formula, case, method, remark, total electron-impact ionization cross section at 70 eV [Å²], total electron-impact ionization cross section at 100 eV [Å²], total electron-impact ionization cross section at 200 eV [Å²], total electron-impact ionization cross section at 500 eV [Å²], total electron-impact ionization cross section at 1000 eV [Å²]
gaseous CrCl, name: chromium monochloride, binary-encounter-Bethe (BEB) theory on Hartree-Fock orbitals with an ωB97M-V threshold, not checked against measurements; Hartree-Fock's electronic state may differ from DFT's, 7.10, 6.80, 5.39, 3.22, 1.98